Relaxed structures from a DFT study of Be on C's site next to Mg on C's site in C (Fd-3m)

They can include metastable forms and reference structures, such as a clean host or a free molecule. Learned potentials proposed many of the starting structures, and made any amorphous part.

A periodic cell (BeC254Mg, net moment 2 μB), relaxed in r2SCAN:
256
Lattice="-7.1201 7.1201 7.1201 7.1201 -7.1201 7.1201 7.1201 7.1201 -7.1201" pbc="T T T"
C 6.228 6.226 -6.225
C 7.119 5.339 -5.337
C 5.339 7.12 -5.337
C 6.228 4.449 -4.449
C 4.45 6.23 -4.449
C 3.561 3.56 -3.561
C 7.116 3.56 -3.559
C 5.339 5.34 -3.56
C 3.562 7.123 -3.56
C 2.674 2.672 -2.669
C 9.768 2.678 -2.652
C 4.45 4.447 -2.673
C 8.001 4.453 -2.667
C 2.675 6.234 -2.672
C 6.227 6.231 -2.671
C 4.45 8.011 -2.671
C 2.67 9.789 -2.67
C 3.561 1.78 -1.779
C 7.115 1.78 -1.779
C 10.654 1.77 -1.755
C 1.788 3.566 -1.778
C 5.339 3.557 -1.783
C 8.877 3.563 -1.76
C 3.561 5.337 -1.786
C 7.115 5.34 -1.781
C 5.339 7.119 -1.784
C 3.559 8.899 -1.783
C 1.78 10.678 -1.78
C 2.674 0.89 -0.886
C 6.228 0.891 -0.891
C 9.769 0.892 -0.871
C 0.913 2.677 -0.866
C 4.45 2.669 -0.89
C 7.997 2.669 -0.88
C 6.226 4.444 -0.894
C 2.673 4.45 -0.89
C 0.889 6.233 -0.889
C 4.45 6.22 -0.901
C 2.666 8.007 -0.898
C 0.002 -0.003 0.007
C 3.561 0 0.001
C 7.118 0.004 0
C 10.673 -0.002 0.01
C 1.791 1.782 0.012
C 5.338 1.78 0.001
C 8.888 1.779 0.012
C 0.001 3.566 0.01
C 3.561 3.559 0.001
C 7.113 3.558 0.003
C 1.778 5.337 -0.001
C 5.34 5.328 -0.011
C 3.555 7.101 -0.022
C 1.761 8.899 -0.018
C -0.002 10.678 0.001
C 2.671 -0.892 0.893
C 6.232 -0.882 0.887
C 9.789 -0.89 0.895
C 0.893 0.89 0.895
C 4.45 0.891 0.891
C 8.005 0.893 0.896
C 11.567 0.889 0.895
C -0.89 2.672 0.895
C 2.675 2.669 0.897
C 6.226 2.669 0.893
C 9.787 2.67 0.894
C 4.449 4.446 0.888
C 8.009 4.446 0.89
C 0.889 4.45 0.895
C -0.894 6.234 0.896
C 2.666 6.223 0.887
C 6.226 6.211 0.87
C 0.881 8.007 0.887
C 4.441 7.992 0.869
C -0.892 9.789 0.891
C 2.659 9.78 0.881
C 0.891 11.568 0.893
C 3.446 8.796 1.667
C 3.563 -1.78 1.784
C 7.138 -1.758 1.777
C 10.68 -1.781 1.783
C 1.78 0 1.783
C 5.34 0.003 1.78
C 8.902 0.006 1.783
C -0.001 1.78 1.783
C 3.562 1.78 1.783
C 7.116 1.78 1.784
C 10.679 1.781 1.783
C -1.782 3.56 1.783
C 1.78 3.559 1.783
C 5.338 3.558 1.781
C 8.9 3.558 1.782
C -0.007 5.337 1.783
C 3.558 5.336 1.779
C 7.121 5.331 1.774
C -1.781 7.123 1.784
C 1.757 7.101 1.777
C 5.349 7.096 1.755
C -0.004 8.899 1.78
C -1.781 10.677 1.783
C 1.778 10.676 1.784
C 2.659 -2.661 2.68
C 9.792 -2.668 2.671
C 6.246 -2.649 2.663
C 0.881 -0.883 2.672
C 4.449 -0.887 2.671
C 8.019 -0.878 2.671
C -0.893 0.891 2.671
C 2.67 0.891 2.671
C 6.228 0.892 2.672
C 9.792 0.893 2.671
C -2.67 2.669 2.671
C 0.889 2.669 2.671
C 4.45 2.669 2.671
C 8.009 2.669 2.671
C -0.894 4.447 2.671
C 2.667 4.446 2.671
C 6.23 4.445 2.669
C -2.67 6.23 2.671
C 0.877 6.22 2.671
C 4.447 6.225 2.669
C -0.893 8.011 2.672
C 2.647 7.992 2.663
C -2.67 9.789 2.671
C 0.886 9.79 2.671
C 7.143 -3.535 3.571
C 1.761 -1.762 3.562
C 5.338 -1.771 3.56
C 8.911 -1.769 3.561
C -0.005 0.004 3.56
C 3.559 0.003 3.561
C 7.12 0.004 3.56
C -1.781 1.78 3.56
C 1.779 1.78 3.56
C 5.339 1.78 3.56
C 8.899 1.781 3.56
C -3.558 3.557 3.56
C -0.004 3.557 3.56
C 3.559 3.558 3.559
C 7.119 3.558 3.56
C -1.782 5.34 3.56
C 1.767 5.328 3.561
C 5.336 5.332 3.558
C -3.559 7.12 3.56
C -0.005 7.119 3.56
C 3.534 7.096 3.571
C -1.781 8.9 3.56
C 1.77 8.9 3.56
C 3.446 -3.447 3.664
C 8.028 -2.65 4.448
C 0.888 0.891 4.449
C 4.45 0.892 4.45
C 8.008 0.891 4.449
C -0.892 2.669 4.449
C 2.671 2.669 4.447
C 6.227 2.669 4.449
C -2.67 4.449 4.45
C 0.884 4.444 4.448
C 8.013 4.445 4.45
C -4.446 6.226 4.45
C -0.893 6.231 4.449
C 2.649 6.211 4.448
C -2.67 8.011 4.449
C -0.893 9.789 4.45
C 6.288 -4.356 4.51
C 4.441 -2.649 4.468
C 2.666 -0.882 4.453
C 6.23 -0.886 4.451
C 4.447 4.445 4.451
C 6.229 6.206 4.451
C 0.884 8.009 4.451
C 4.355 7.951 4.51
C 7.122 -1.772 5.343
C 1.779 0.004 5.34
C 5.339 0.004 5.342
C 8.899 0.001 5.336
C 0 1.78 5.337
C 3.562 1.78 5.337
C 7.115 1.78 5.336
C -1.78 3.56 5.338
C 1.782 3.558 5.334
C 5.339 3.558 5.341
C -3.559 5.339 5.34
C -0.002 5.34 5.336
C 3.553 5.331 5.342
C 7.122 5.333 5.344
C -5.335 7.117 5.344
C -1.782 7.124 5.336
C 1.771 7.117 5.343
C 7.154 -5.311 5.375
C 5.349 -3.535 5.365
C 3.555 -1.758 5.36
C 5.31 7.085 5.375
C 4.447 -4.449 6.235
C 2.666 -2.667 6.237
C 6.226 -2.65 6.249
C 0.889 -0.891 6.227
C 4.45 -0.878 6.241
C -0.89 0.889 6.226
C 2.675 0.893 6.226
C 6.227 0.891 6.229
C -2.671 2.67 6.228
C 0.899 2.669 6.219
C 4.45 2.669 6.23
C 8.002 2.668 6.223
C -4.449 4.447 6.232
C 2.669 4.446 6.23
C 6.228 4.445 6.234
C -0.889 4.453 6.223
C -6.229 6.228 6.232
C -2.669 6.237 6.223
C 0.886 6.23 6.231
C 6.229 -6.23 6.254
C 4.441 6.206 6.254
C 5.336 -5.337 7.128
C 3.558 -3.559 7.124
C 1.778 -1.779 7.123
C 5.34 -1.769 7.132
C 0.002 -0.003 7.113
C 3.561 0.006 7.124
C 7.115 0.001 7.12
C -1.782 1.78 7.112
C 1.791 1.779 7.109
C 5.339 1.781 7.121
C -3.557 3.556 7.12
C 0.018 3.563 7.098
C 3.56 3.558 7.121
C -5.339 5.337 7.123
C 1.782 5.341 7.119
C 5.337 5.328 7.132
C -1.78 5.358 7.102
C 4.449 -2.668 8.014
C 2.673 -0.89 8.01
C 0.908 0.892 7.99
C 4.45 0.893 8.013
C -0.874 2.678 7.989
C 2.672 2.67 8.009
C 4.45 4.444 8.017
C -2.661 4.459 8.001
C 0.896 4.453 8.007
C -1.677 3.673 8.787
C 3.561 -1.781 8.902
C 1.788 -0.002 8.894
C 0.023 1.77 8.875
C 3.561 1.781 8.901
C 1.783 3.561 8.899
C -0.832 0.831 9.697
C 2.675 -2.676 9.791
C 0.913 -0.914 9.783
C 2.674 0.889 9.789
C 0.894 2.671 9.789
Mg -2.342 2.34 10.12
C 1.791 -1.792 10.678
C 0.034 -0.035 10.651
C 1.786 1.783 10.678
Be -1.241 1.24 11.22
C 0.913 0.89 11.571

A periodic cell (BeC254Mg, charge -1, net moment 1 μB), relaxed in r2SCAN:
256
Lattice="-7.1201 7.1201 7.1201 7.1201 -7.1201 7.1201 7.1201 7.1201 -7.1201" pbc="T T T"
C 7.118 5.341 -5.339
C 6.227 4.45 -4.449
C 9.777 4.456 -4.428
C 8.005 6.233 -4.447
C 5.339 5.338 -3.561
C 7.109 3.56 -3.549
C 10.684 3.553 -3.549
C 8.883 5.341 -3.538
C 2.671 2.673 -2.67
C 6.224 2.675 -2.667
C 9.79 2.668 -2.664
C 4.448 4.45 -2.671
C 8 4.45 -2.658
C 6.23 6.226 -2.67
C 4.457 7.987 -2.693
C 3.56 1.787 -1.784
C 7.12 1.785 -1.779
C 10.68 1.775 -1.773
C 1.784 3.562 -1.775
C 5.337 3.561 -1.778
C 8.899 3.559 -1.775
C 3.559 5.338 -1.781
C 7.117 5.337 -1.774
C 5.346 7.111 -1.782
C 3.59 8.867 -1.812
C 2.67 0.896 -0.892
C 6.233 0.901 -0.896
C 9.791 0.89 -0.887
C 13.344 0.893 -0.885
C 0.891 2.671 -0.888
C 4.449 2.673 -0.89
C 8.011 2.672 -0.889
C 11.569 2.67 -0.887
C 2.672 4.449 -0.888
C 6.227 4.45 -0.887
C 4.451 6.226 -0.891
C 8.014 6.224 -0.887
C 2.671 7.988 -0.89
Be 3.047 10.171 -0.509
C 3.564 0.011 -0.007
C 7.134 0.018 0.001
C 10.678 -0.002 0.002
C 1.779 1.785 -0.001
C 5.34 1.784 -0.002
C 8.904 1.784 0.002
C 12.457 1.782 0.001
C -0.001 3.561 0
C 3.561 3.561 0
C 7.119 3.56 0.001
C 1.78 5.338 0
C 5.34 5.338 0.001
C 3.563 7.113 0.004
C 1.75 8.867 0.03
C 2.656 -0.868 0.896
C 13.347 -0.889 0.89
C 0.88 0.902 0.89
C 4.449 0.893 0.888
C 8.017 0.898 0.886
C 11.569 0.889 0.89
C 2.671 2.672 0.889
C 6.229 2.671 0.889
C 9.792 2.672 0.889
C 0.89 4.449 0.889
C 4.449 4.449 0.889
C 8.01 4.449 0.89
C 2.669 6.225 0.892
C 6.232 6.226 0.89
C 0.869 7.988 0.897
C 4.451 8.005 0.894
C 0.889 11.572 0.892
C 2.618 9.732 0.988
C 1.763 0.022 1.781
C 5.337 -0.002 1.772
C 8.897 -0.002 1.778
C 12.459 -0.002 1.778
C -0.003 1.786 1.778
C 3.56 1.783 1.779
C 7.119 1.78 1.777
C 10.68 1.779 1.778
C 1.783 3.56 1.777
C 5.337 3.56 1.778
C 8.9 3.56 1.778
C -0.001 5.338 1.779
C 3.561 5.337 1.78
C 7.119 5.339 1.778
C 1.779 7.11 1.787
C 5.341 7.115 1.783
C -0.008 8.899 1.785
C 3.553 8.873 1.813
C 1.76 10.669 1.806
C 3.45 -1.664 1.896
C 4.441 -0.883 2.677
C 8.001 -0.896 2.664
C 11.568 -0.896 2.664
C -0.89 0.89 2.666
C 2.668 0.898 2.673
C 6.226 0.887 2.666
C 9.789 0.885 2.666
C 0.894 2.673 2.664
C 4.449 2.67 2.67
C 8.006 2.67 2.666
C 2.673 4.449 2.667
C 6.224 4.449 2.665
C -0.889 4.45 2.666
C 0.89 6.226 2.67
C 4.45 6.225 2.673
C -0.894 8.012 2.668
C 2.674 7.99 2.691
C 6.233 8 2.677
C 0.873 9.793 2.69
C 4.474 9.754 2.709
C 10.681 -0.012 3.549
C 0.011 3.56 3.548
C 7.109 3.562 3.549
C 7.134 -3.559 3.578
C 10.678 -3.558 3.558
C 5.337 -1.788 3.559
C 8.897 -1.783 3.558
C -0.002 0.001 3.561
C 3.561 0.016 3.577
C 7.116 -0.004 3.556
C -1.774 1.778 3.551
C 1.781 1.784 3.561
C 5.338 1.78 3.559
C 8.897 1.777 3.554
C 3.56 3.56 3.56
C -1.779 5.343 3.555
C 1.786 5.336 3.556
C 5.338 5.338 3.56
C 0.001 7.122 3.556
C 3.559 7.105 3.575
C 7.121 7.116 3.562
C -1.784 8.911 3.552
C 1.778 8.896 3.569
C 5.337 8.869 3.594
C 6.226 -0.894 4.448
C 9.789 -0.895 4.446
C 8.008 0.888 4.448
C -0.872 2.674 4.432
C 6.226 2.67 4.447
C 9.791 2.67 4.429
C -2.669 4.453 4.445
C 0.902 4.452 4.438
C 7.989 4.457 4.428
C -0.887 6.237 4.44
C -2.668 8.03 4.431
C 6.233 -4.456 4.461
C 4.449 -2.672 4.453
C 8.017 -2.674 4.459
C 2.668 -0.887 4.458
C 0.892 0.89 4.451
C 4.448 0.897 4.457
C 2.67 2.672 4.452
C 4.449 4.448 4.451
C 2.672 6.223 4.455
C 6.227 6.228 4.452
C 0.889 8.01 4.453
C 4.452 7.991 4.471
C 7.12 -5.34 5.345
C 5.34 -3.562 5.344
C 3.56 -1.781 5.343
C 7.119 -1.783 5.34
C 1.781 0 5.344
C 5.338 -0.001 5.34
C 8.897 -0.006 5.337
C 0.006 1.779 5.339
C 3.56 1.784 5.344
C 7.115 1.777 5.338
C -1.754 3.554 5.317
C 1.78 3.561 5.34
C 5.338 3.56 5.34
C 8.87 3.59 5.308
C 0.019 5.341 5.319
C 3.559 5.335 5.345
C 7.112 5.345 5.339
C -3.567 5.373 5.313
C 1.782 7.119 5.342
C -1.783 7.154 5.309
C 5.336 7.111 5.352
C 2.671 -2.671 6.232
C 6.229 -2.671 6.231
C 4.449 -0.891 6.231
C 8.006 -0.895 6.23
C -0.872 0.872 6.235
C 2.67 0.892 6.232
C 6.226 0.887 6.231
C -2.575 2.611 6.171
C 0.887 2.672 6.233
C 4.448 2.672 6.232
C 7.991 2.671 6.231
C 2.669 4.449 6.232
C -4.502 4.548 6.172
C -0.876 4.475 6.21
C 6.227 4.451 6.23
C 0.894 6.234 6.227
C 4.449 6.224 6.237
C -2.646 6.269 6.195
C -1.701 5.46 7.009
C 7.109 -7.109 7.12
C 3.561 -3.56 7.121
C 1.783 -1.784 7.12
C 5.337 -1.783 7.12
C 0.011 -0.012 7.12
C 3.56 0 7.12
C 7.109 -0.011 7.122
C -1.754 1.757 7.114
C 1.78 1.78 7.121
C 5.338 1.78 7.12
C -0.006 3.564 7.125
C 3.558 3.56 7.121
C 7.115 3.563 7.123
C 1.777 5.34 7.12
C 5.337 5.338 7.123
C -5.36 5.366 7.109
Mg -2.943 4.14 7.7
C 6.227 -4.447 8.01
C 4.45 -2.671 8.009
C 2.673 -0.893 8.01
C 6.224 -0.895 8.009
C 0.902 0.878 8.012
C 4.449 0.891 8.009
C -0.876 2.649 8.035
C 2.669 2.672 8.009
C 6.227 2.67 8.011
C 0.883 4.45 8.01
C 4.448 4.449 8.009
C -0.89 6.24 7.985
C 2.667 6.228 8.009
C 5.34 -3.559 8.898
C 3.561 -1.78 8.897
C 1.786 -0.004 8.897
C 5.338 0 8.898
C 0.019 1.759 8.901
C 3.559 1.785 8.895
C 1.777 3.56 8.9
C 5.337 3.562 8.898
C -0.015 5.332 8.892
C 3.558 5.337 8.897
C -1.702 3.448 9.02
C 4.451 -4.451 9.786
C 2.669 -2.668 9.786
C 0.89 -0.891 9.786
C 4.45 -0.887 9.786
C 2.672 0.895 9.783
C 0.894 2.667 9.794
C 4.449 2.676 9.784
C -0.89 4.425 9.8
C 2.667 4.449 9.788
C 3.563 -3.556 10.673
C 1.779 -1.773 10.671
C 3.559 0.015 10.666
C 1.782 1.782 10.679
C 2.674 -0.869 11.55
C 0.889 0.893 11.57
C 1.778 0.009 12.457
C 0.873 -0.87 13.353

A periodic cell (BeC254Mg, charge -2), relaxed in r2SCAN:
256
Lattice="-7.1201 7.1201 7.1201 7.1201 -7.1201 7.1201 7.1201 7.1201 -7.1201" pbc="T T T"
C 6.23 6.232 -6.23
C 7.121 5.341 -5.342
C 4.452 6.231 -4.453
C 7.12 3.562 -3.56
C 5.349 5.338 -3.57
C 8.897 5.341 -3.561
C 6.232 2.672 -2.667
C 9.784 2.677 -2.666
C 4.469 4.444 -2.69
C 8.009 4.452 -2.669
C 6.232 6.231 -2.673
C 4.451 8.013 -2.672
C 7.122 1.788 -1.769
C 10.675 1.781 -1.778
C 5.346 3.554 -1.78
C 8.899 3.565 -1.776
C 3.586 5.309 -1.807
C 7.12 5.341 -1.779
C 5.343 7.122 -1.782
C 3.561 8.904 -1.782
C 1.779 10.682 -1.779
C 2.667 0.888 -0.888
C 6.235 0.887 -0.885
C 9.787 0.889 -0.888
C 4.466 2.65 -0.884
C 8.009 2.675 -0.884
C 11.561 2.667 -0.894
C 2.722 4.349 -0.943
C 6.232 4.449 -0.889
C 4.465 6.229 -0.888
C 8.01 6.228 -0.887
C 2.667 8.027 -0.888
C 2.666 11.572 -0.887
Be 2.257 5.818 -0.478
C -0.001 0 0
C 1.777 1.778 0.002
C 5.352 1.767 0.001
C 8.9 1.781 0.002
C 12.443 1.765 0.004
C 3.581 3.529 -0.005
C 7.121 3.561 0.003
C 5.343 5.336 0.004
C 8.898 5.34 0.001
C 3.586 7.148 0.032
C 1.775 8.905 0.004
C 0 10.683 0.003
C 1.778 12.46 0.001
Mg 1.148 4.71 0.631
C 2.667 -0.891 0.889
C 0.89 0.894 0.889
C 4.466 0.872 0.894
C 8.01 0.89 0.89
C 11.561 0.882 0.886
C 2.698 2.642 0.919
C 6.232 2.668 0.891
C 9.79 2.672 0.89
C 4.451 4.447 0.893
C 8.01 4.451 0.89
C 6.232 6.23 0.892
C -0.92 6.259 0.919
C 0.886 8.013 0.893
C 4.469 8.031 0.897
C 2.668 9.794 0.892
C 0.889 11.572 0.89
C 2.722 6.284 0.992
C 10.679 -1.779 1.779
C 1.779 0 1.78
C 5.346 -0.01 1.777
C 8.899 0 1.779
C 12.46 0.003 1.778
C 0.008 1.793 1.771
C 3.586 1.751 1.777
C 7.121 1.781 1.779
C 10.681 1.782 1.778
C -1.769 3.57 1.771
C 5.343 3.558 1.783
C 8.9 3.563 1.778
C 3.581 5.346 1.812
C 7.121 5.338 1.779
C 1.784 7.143 1.812
C 5.346 7.121 1.787
C -0.004 8.904 1.783
C 3.559 8.908 1.787
C 1.776 10.683 1.779
C 1.904 3.459 1.881
C -0.103 5.466 1.882
C 0.889 -0.888 2.669
C 4.445 -0.894 2.664
C 8.007 -0.89 2.667
C -0.884 0.898 2.664
C 2.673 0.882 2.673
C 6.23 0.888 2.667
C 9.789 0.894 2.667
C -2.663 2.677 2.664
C 0.919 2.669 2.672
C 4.459 2.665 2.676
C 8.011 2.675 2.665
C 2.698 4.422 2.699
C 6.232 4.449 2.673
C -0.893 4.481 2.672
C 4.466 6.225 2.69
C 8.009 6.225 2.665
C 0.86 6.259 2.699
C -0.897 8.021 2.676
C 2.663 8.028 2.69
C 0.888 9.794 2.673
C -0.886 11.572 2.665
C 2.663 11.571 2.665
C 5.325 -1.78 3.548
C 0.008 3.57 3.548
C 8.895 -1.784 3.556
C 0.001 0.003 3.559
C 3.557 -0.004 3.56
C 7.113 0.001 3.553
C 10.681 0.002 3.557
C -1.776 1.786 3.555
C 1.775 1.765 3.576
C 5.343 1.779 3.562
C 8.897 1.79 3.551
C -3.559 3.563 3.559
C 3.586 3.564 3.59
C 7.121 3.562 3.56
C -1.797 5.337 3.576
C 1.777 5.339 3.563
C 5.352 5.34 3.574
C 8.9 5.339 3.559
C 0.002 7.148 3.59
C 3.56 7.122 3.569
C 7.122 7.11 3.553
C -1.783 8.904 3.562
C 1.778 8.913 3.574
C 5.337 8.899 3.556
C 3.548 10.684 3.553
C 4.43 -2.673 4.433
C 8.006 -2.673 4.448
C 6.209 -0.895 4.433
C 9.787 -0.891 4.434
C 8.002 0.911 4.43
C -0.884 2.677 4.442
C 9.789 2.674 4.447
C 0.89 4.452 4.447
C 2.667 -0.892 4.452
C 0.893 0.882 4.459
C 4.446 0.89 4.451
C 2.673 2.667 4.458
C 6.23 2.673 4.453
C 4.466 4.447 4.469
C -2.68 4.455 4.459
C 8.01 4.45 4.451
C -0.894 6.235 4.458
C 2.667 6.229 4.453
C 6.235 6.226 4.454
C -2.672 8.008 4.451
C 0.885 8.028 4.469
C 4.448 8.01 4.453
C 5.309 -3.556 5.313
C 8.904 -3.591 5.318
C 3.554 -1.78 5.338
C 7.087 -1.774 5.318
C 1.777 -0.004 5.345
C 5.331 0.002 5.339
C 8.867 0.028 5.313
C 0.001 1.782 5.338
C 3.557 1.781 5.344
C 7.113 1.788 5.34
C -1.78 3.563 5.338
C 1.779 3.561 5.341
C -3.566 5.338 5.345
C -0.001 5.341 5.341
C 3.561 5.34 5.345
C 7.123 5.34 5.344
C -1.781 7.119 5.344
C 1.778 7.123 5.345
C 5.339 7.117 5.342
C -3.56 8.892 5.339
C 5.346 3.564 5.351
C 7.98 -4.478 6.201
C 2.668 -2.669 6.232
C 6.2 -2.698 6.201
C 4.447 -0.891 6.232
C 7.907 -0.836 6.177
C -0.888 0.894 6.23
C 2.667 0.889 6.232
C 6.209 0.908 6.236
C -2.668 2.674 6.23
C 0.889 2.672 6.229
C 4.445 2.677 6.235
C 8.007 2.673 6.231
C -0.89 4.451 6.229
C 2.667 4.451 6.231
C 6.234 4.451 6.236
C -6.23 6.23 6.232
C -2.673 6.229 6.232
C 0.89 6.229 6.231
C 4.447 6.228 6.232
C 6.226 8.002 6.226
C 7.018 -3.661 6.995
C 3.558 -3.559 7.12
C 5.336 -1.781 7.122
C 0 0 7.12
C 3.554 0.003 7.121
C 7.087 0.023 7.115
C -1.772 1.79 7.122
C 1.777 1.781 7.119
C 5.325 1.793 7.121
C -3.562 3.562 7.12
C 0.001 3.563 7.119
C 3.555 3.565 7.121
C -1.78 5.339 7.119
C 1.778 5.34 7.121
C 5.34 5.341 7.122
C -3.559 7.116 7.121
C 0.003 7.117 7.121
C 3.554 7.116 7.123
C 6.227 -4.451 7.98
C 4.452 -2.668 8.009
C 2.668 -0.891 8.009
C 0.889 0.89 8.009
C 4.43 0.907 8.014
C -0.886 2.675 8.009
C 2.663 2.675 8.01
C 6.226 2.674 8.011
C -2.672 4.45 8.009
C 0.889 4.451 8.009
C 4.448 4.452 8.01
C -0.886 6.225 8.01
C 2.666 6.228 8.009
C 3.558 -1.779 8.9
C 1.778 -0.004 8.896
C 5.309 0.028 8.897
C 0 1.781 8.899
C 3.548 1.788 8.897
C -1.781 3.562 8.899
C 1.776 3.561 8.898
C 5.339 3.562 8.899
C -3.565 5.34 8.896
C 0 5.338 8.898
C 2.67 -2.669 9.789
C 4.441 -0.885 9.794
C -0.888 0.888 9.789
C 2.664 0.887 9.784
C -2.674 2.673 9.789
C 0.888 2.668 9.787
C 4.446 2.672 9.788
C -0.894 4.449 9.787
C 2.668 4.449 9.787
C 3.555 -0.001 10.68
C 1.778 1.767 10.668
C -0.004 3.558 10.677
C 3.559 3.554 10.673
C 2.667 -0.891 11.572
C 0.885 0.872 11.553
C -0.897 2.665 11.56
C 2.663 2.65 11.553
C 0.002 1.751 12.433
C 1.778 -0.004 12.458
